Computed values

LDA run on CdZnAl4O8 in #216, +4.5% uniaxial strain along [110] (remark: doubtful) finished: directionally averaged hole effective mass (harmonic mean) = 0.871 m_0
MACE-MPA-0 (machine-learned potential) run on NaLiNb2S6 in #155 finished: lowest ω_opt(Γ) (< 0 if imaginary) = -141.7 1/cm